Calculated properties

ZrScPd$_4$Zn$_6$ (I4mm, no. 107)
functional: PET-MAD-S 1.6 (machine-learned potential)
volume: 15 Å³ per atom

Ta$_2$W$_2$Mo (I4mm, no. 107)
functional: r²SCAN
mean density of states in a window of roughly ±0.2 eV centred on E$_F$: 0.493 states/eV per atom
direction-averaged Drude plasma frequency: 6.932 eV
ω$_p$ (basal plane): 7.291 eV
Drude plasma frequency for light polarized along c: 6.152 eV
direction-averaged ρλ: 8.935 10⁻¹⁶ Ω m²
ρ$_{0λ}$ within the basal plane: 8.012 10⁻¹⁶ Ω m²

CoNi$_3$Ga$_4$Ge$_4$ (I-42m, no. 121), ε_[110] = -1.2%, uniaxial
functional: r²SCAN
remark: without LO-TO splitting
ω$_{max}$(Γ): 270 1/cm

TaTiNb$_4$Si$_4$ (P4/m, no. 83)
functional: r²SCAN
mean density of states in a window of roughly ±0.2 eV centred on E$_F$: 0.502 states/eV per atom

Hf$_2$ZrGa$_3$Al$_6$ (Fmmm, no. 69)
functional: PET-OMat-S (machine-learned potential)
remark: without LO-TO splitting
ω$_{max}$(Γ): 316 1/cm

MoNi (P2$_1$/m, no. 11)
functional: PET-OMat-S (machine-learned potential)
compression modulus: 235 GPa

La$_2$Ba$_2$S$_3$OCl$_2$ (Pm, no. 6)
functional: r²SCAN
remark: doubtful
directionally averaged hole effective mass (harmonic mean): 5.305 m_0

Mg$_4$Zn$_3$O$_7$ (I4/mmm, no. 139), (001) in-plane biaxial strain of -4.5%
functional: PBEsol
lowest zone-center optical phonon frequency (negative if imaginary): 80.69 1/cm

Ba$_4$AlGa$_3$O$_{10}$ (Fmm2, no. 42)
functional: PBEsol
calculated direct gap E$_g$,dir: 0.957 eV

CaAc$_2$O$_4$ (I4/mmm, no. 139)
functional: SCAN
remark: doubtful: it includes the strain energy of another functional's geometry
ΔE$_f$: -3.3 eV/atom

Zr$_2$NiPb (P2$_1$/m, no. 11)
functional: r²SCAN
mean density of states in a window of roughly ±0.2 eV centred on E$_F$: 0.889 states/eV per atom

CsScSeTe (R3m, no. 160)
functional: PET-OMat-S (machine-learned potential)
G$_H$: 19.50 GPa
Young's modulus (Voigt–Reuss–Hill average): 48.78 GPa
elastic stiffness c11: 56.45 GPa
elastic stiffness c12: 16.98 GPa
elastic stiffness c13: 19.95 GPa
elastic stiffness c33: 68.45 GPa

SrGeTa$_2$O$_8$ (C2/m, no. 12)
functional: PBEsol
remark: doubtful: two programs disagree under PBEsol
directionally averaged hole effective mass (harmonic mean): 1.697 m_0

Sr$_2$CoRuFe$_2$Si$_4$ (C222, no. 21)
functional: HSE06
volume: 17 Å³ per atom

Cs$_2$K$_2$Mg$_4$Sb$_3$As (I4mm, no. 107)
functional: PET-OMat-S+D3(BJ) (machine-learned potential)
G$_H$: 12.32 GPa
Young's modulus (Voigt–Reuss–Hill average): 31.22 GPa
max. Γ phonon freq. (computed cell): 285.8 1/cm
ΔE$_{mix}$ vs. P4mm CsKMg$_2$Sb$_2$ and P4mm CsKMg$_2$As$_2$: 10.74 meV per atom
isotropic Poisson ratio (VRH): 0.267
v$_L$ (polycrystal): 3.198 km/s

KGdPo$_2$ (P6$_3$/mmc, no. 194)
functional: PBEsol
compression modulus: 26 GPa